[PBE] Co4N (Cmcm): formation energy per atom = 0.2 eV/atom
[r2SCAN] C2LiNSr (P1): formation energy per atom = -0.5 eV/atom